Simulation summary

formula, symmetry, theory, ρ [g/cm3], decomposition energy ΔEd (compound minus competing phases) [meV/atom], DOS(EF) [per eV per atom]
SmFe2Si2, I4/mmm, r²SCAN, 6.56, -17, 0.27